{"formula": "Pd2Nb4Ta5", "sg": "C2/m", "xc": "r2SCAN meta-GGA", "ΔHf [eV atom⁻¹]": -0.11}
{"formula": "Bi2InRbCs2", "sg": "Ibam", "xc": "r2SCAN+rVV10", "cell volume per atom [Å³ per atom]": 46.1}
{"formula": "Ta2Fe2LaSr3O12", "sg": "P1", "xc": "r2SCAN+U shifted to the HSE06 gap", "refractive index at 589 nm in a direction 37° from the b axis": 2.23, "index of refraction at 37° to the a-axis for a wavelength of 589 nm": 2.24, "n at 589 nm along the indicatrix axis 9° from the crystallographic c axis": 2.30}
{"formula": "Cu2PtFe", "sg": "Pmm2", "xc": "r2SCAN meta-GGA", "cell volume per atom [Å³ per atom]": 12.8}
{"formula": "Mn2ZnTl3F9", "sg": "P-3m1", "xc": "r2SCAN+U", "Zn–F nearest-neighbor distance [Å]": 2.05, "Mn–F nearest-neighbor distance [Å]": 2.12, "Tl–F nearest-neighbor distance [Å]": 2.95}
{"formula": "ZrCrSr2O6", "sg": "I4/m", "xc": "r2SCAN+U", "calculated VBM–CBM gap [eV]": 0.45}
{"formula": "PtPdMg", "sg": "Pm", "xc": "r2SCAN meta-GGA", "Pd 4d PDOS at EF (states/eV/Pd atom)": 0.28, "Pt 5d PDOS at EF (states/eV/Pt atom)": 0.51}
{"formula": "PtS2Cl6", "sg": "P-1", "xc": "r2SCAN+rVV10", "platinum 5d occupation number per atom": 8.5, "barycentre of the filled part of the Pt 5d band referenced to the valence band edge Ev [eV]": -2.20, "sulfur 3p occupation number per atom": 3.6, "chlorine 3p occupation number per atom": 5.2, "barycentre of the filled part of the Cl 3p band referenced to the valence band edge Ev [eV]": -3.00}
{"formula": "Sr2AgAs2O8", "sg": "C2/m", "xc": "r2SCAN meta-GGA", "As–O nearest-neighbor distance [Å]": 1.67, "Ag–O nearest-neighbor distance [Å]": 2.13, "Sr–O nearest-neighbor distance [Å]": 2.49}
{"formula": "Mn4NbTa5", "sg": "P4/mmm", "xc": "r2SCAN meta-GGA", "⟨q_Bader⟩(Ta) [e]": 0.57, "⟨q_Bader⟩(Nb) [e]": 0.14, "⟨q_Bader⟩(Mn) [e]": -0.74}
{"formula": "AuLaS2", "sg": "Pbcm", "xc": "r2SCAN shifted to the HSE06 gap", "calculated absorption onset relative to the band gap [eV]": 0.25, "threshold energy for direct absorption of 10 per micrometer [eV]": 2.99, "absorption coefficient at 589 nm from direct transitions [per μm]": 0.00, "ideal PCE at 0.5 μm absorber thickness (direct transitions only) [%]": 13.9}
{"formula": "U3MnLi3S8", "sg": "R-3m", "xc": "r2SCAN meta-GGA", "Fermi-level DOS including spin-orbit effects [per eV per atom]": 0.29}
{"formula": "ZnZr3C2", "sg": "P6_3/mmc", "xc": "r2SCAN meta-GGA", "unscreened Drude plasma frequency ħω_p [eV]": 3.33, "lowest bare plasma energy over all polarisations [eV]": 1.95, "ħω of the lowest plasmon [eV]": 16.53, "solar absorptance of an opaque sample [%]": 48, "luminous transmittance T_lum for a 10 nm thin film [%]": 42, "hyperbolic window width [eV]": 0.00}
{"formula": "YLa3Sb2", "sg": "Immm", "xc": "r2SCAN+rVV10", "principal EFG component Vzz at the Y site [×10²¹ V/m²]": -7.18, "EFG asymmetry parameter η at the Y site": 0.74, "principal EFG component Vzz at the Sb site [×10²¹ V/m²]": -2.32, "EFG asymmetry parameter η at the Sb site": 0.02, "size of the Sb NMR quadrupolar coupling CQ [MHz]": 30.4, "highest zero-field quadrupole resonance frequency of the Sb nuclei [MHz]": 9.12}
{"formula": "Cu3Ni2Y2", "sg": "C2/m", "xc": "r2SCAN meta-GGA", "⟨q_Bader⟩(Y) [e]": 1.60, "⟨q_Bader⟩(Ni) [e]": -0.71, "⟨q_Bader⟩(Cu) [e]": -0.59}
{"formula": "TiFeKS3", "sg": "Cmcm", "xc": "r2SCAN meta-GGA", "sulfur 3p occupation number per atom": 4.8, "barycentre of the filled part of the S 3p band referenced to the valence band edge Ev [eV]": -4.00}
{"formula": "C10H24CuN4O14", "sg": "P-1", "xc": "r2SCAN+rVV10", "electron effective mass for density of states calculations [mₑ]": 18, "NC (300 K) [cm⁻³]": 1.9e+21, "energy offset of the next same-spin conduction band [eV]": 1.11, "spin splitting between the conduction band edges [eV]": 1.11, "valence-band density-of-states effective mass [mₑ]": 16, "effective density of states in the valence band at room temperature [cm⁻³]": 1.7e+21}
{"formula": "Al2Ca2SrGe2", "sg": "Immm", "xc": "r2SCAN meta-GGA", "elastic modulus c11 [GPa]": 126, "elastic modulus c12 [GPa]": 15.9, "elastic modulus c13 [GPa]": 24.8, "elastic modulus c22 [GPa]": 82.0, "elastic modulus c23 [GPa]": 24.4, "elastic modulus c33 [GPa]": 114}
{"formula": "Al3YbLaO7", "sg": "P2_1", "xc": "r2SCAN meta-GGA", "La 5d PDOS at EF (states/eV/La atom)": 0.006, "La 4f PDOS at EF (states/eV/La atom)": 0.003, "Yb 5d PDOS at EF (states/eV/Yb atom)": 0.004, "Yb 4f PDOS at EF (states/eV/Yb atom)": 1.89, "Al 3p PDOS at EF (states/eV/Al atom)": 0.001, "O 2p PDOS at EF (states/eV/O atom)": 0.001}
{"formula": "Mo3VNb", "sg": "Cmcm", "xc": "r2SCAN meta-GGA", "niobium 4d occupation number per atom": 4.2, "centre of gravity of the occupied Nb 4d states with respect to the Fermi energy [eV]": -2.28, "vanadium 3d occupation number per atom": 3.8, "centre of gravity of the occupied V 3d states with respect to the Fermi energy [eV]": -1.68, "molybdenum 4d occupation number per atom": 5.2, "centre of gravity of the occupied Mo 4d states with respect to the Fermi energy [eV]": -2.31}
{"formula": "InV4Nb", "sg": "F-43m", "xc": "r2SCAN meta-GGA", "average atomic basin volume of niobium from Bader analysis [Å3]": 17.7, "average atomic basin volume of vanadium from Bader analysis [Å3]": 13.6, "average atomic basin volume of indium from Bader analysis [Å3]": 20.1}
{"formula": "CrN (chromium nitride)", "sg": "I4_1md", "xc": "r2SCAN meta-GGA", "remark": "With all its spins parallel, the crystal lies 47 meV per spin above this order in r2SCAN, which is far less than in the model. So its spins don't follow the model, and none of these values can be relied on", "average spin moment per Cr atom including induced moments [μ_B]": 1.36}
{"formula": "SnGaPd", "sg": "Pnma", "xc": "r2SCAN meta-GGA", "⟨q_Bader⟩(Pd) [e]": -0.67, "⟨q_Bader⟩(Ga) [e]": 0.31, "⟨q_Bader⟩(Sn) [e]": 0.36}
{"formula": "TiCrZnS4", "sg": "Imma", "xc": "r2SCAN meta-GGA", "maximum sphere-projected spin moment [μ_B]": 2.77}
{"formula": "Al9Ir2Ca", "sg": "P6/mmm", "xc": "r2SCAN meta-GGA", "Ir–Al nearest-neighbor distance [Å]": 2.34, "Ca–Al nearest-neighbor distance [Å]": 3.54}
{"formula": "PdMg3Y", "sg": "P2_1/m", "xc": "r2SCAN meta-GGA", "remark": "metallic, and in good metals electrons carry most of the heat", "bulk modulus divided by modulus of rigidity": 2.56, "longitudinal elastic wave velocity (vl) [km s⁻¹]": 4.54, "shear wave velocity [km s⁻¹]": 2.30, "average speed of sound [km s⁻¹]": 2.58, "θD [K]": 273, "minimum lattice thermal conductivity κ_min [W/m·K]": 0.64}
{"formula": "K3La(BO3)2", "sg": "Pnnm", "xc": "r2SCAN shifted to the HSE06 gap", "threshold energy for direct absorption of 1 per micrometer [eV]": 6.01, "calculated absorption onset relative to the band gap [eV]": 1.32, "threshold energy for direct absorption of 10 per micrometer [eV]": 6.82, "absorption coefficient at 589 nm from direct transitions [per μm]": 0.00, "ideal PCE at 0.5 μm absorber thickness (direct transitions only) [%]": 0.0}
{"formula": "Pd3Se4", "sg": "R-3m", "xc": "r2SCAN+rVV10", "Re(ε) at 633 nm": -17, "imaginary permittivity ε″ at 633 nm": 21}
{"formula": "Zn2ScCa", "sg": "P4/mmm", "xc": "r2SCAN meta-GGA", "imaginary part of the interband dielectric function at 0.5 eV": 19, "imaginary part of the interband dielectric function at 0.75 eV": 22, "imaginary part of the interband dielectric function at 1 eV": 22, "imaginary part of the interband dielectric function at 1.25 eV": 26, "imaginary part of the interband dielectric function at 1.5 eV": 17, "imaginary part of the interband dielectric function at 2 eV": 12}
{"formula": "Ag3RuSc2", "sg": "P4/mmm", "xc": "r2SCAN meta-GGA", "Re(ε) at 633 nm": -4.1, "imaginary permittivity ε″ at 633 nm": 14}
{"formula": "Mn3TeO6", "sg": "R-3", "xc": "r2SCAN+U", "maximum sphere-projected spin moment [μ_B]": 4.19}
{"formula": "La4Al", "sg": "I4/m", "xc": "r2SCAN meta-GGA", "cell volume per atom [Å³ per atom]": 31.8}